Calculated properties

Ca2ZnN2 [I4/mmm], substitutional carbon impurity at the nitrogen site (CN), in the growth that favours it most by r2SCAN with HSE06 band edges -> formation energy with the Fermi level at midgap 2.70 eV
Ta9VO25 [I-4] by DFT (r2SCAN) -> calculated bandgap 3.03 eV
EuAu2Si2(001) surface [I4/mmm], half a plane of Eu termination above Si by DFT (r2SCAN) -> surface energy 1.42 J m⁻²
Cs2Ni3S4 [P63/mmc], substitutional promethium impurity at the nickel site (PmNi), in the growth that favours it most by r2SCAN+rVV10 with HSE06 band edges -> ΔE_f(q = +1) with the Fermi energy at the VBM 2.13 eV, ΔE_f(q = 0) with the Fermi energy at the VBM 3.54 eV, ΔE_f(q = -1) with the Fermi energy at the VBM 5.85 eV